monoclinic HfO2 (space group P21/c), As on Hf's site, charge +1, no free-carrier scattering, 1e20 defects/cm³, averaged over directions by PBEsol (partly with r2SCAN force constants) + T-matrix and Boltzmann transport (remark: the same calculation in r2SCAN missed its lab check on dopants that give free carriers; the defect's scattering is probably a little low; the host's anharmonic force constants fit less well than usual) → relative decrease in lattice thermal conductivity κ_L at 300 K 15 %, thermal resistivity increment ΔW (300 K) 13 m K/kW
zinc blende BP, substitutional La on the B site, q = +1, S = 1/2, La relaxed off-site, no electron-phonon scattering, defect density 1e20 cm⁻³ by HSE06 (partly with r2SCAN force constants) + T-matrix and Boltzmann transport (remark: the same calculation in r2SCAN missed its lab check on dopants that give free carriers; leaves out scattering by the defect's spin or reorientation; rough, as its electronic state depends on the k-points) → relative decrease in lattice thermal conductivity κ_L at 300 K 83 %, thermal resistivity increment ΔW (300 K) 8.9 m K/kW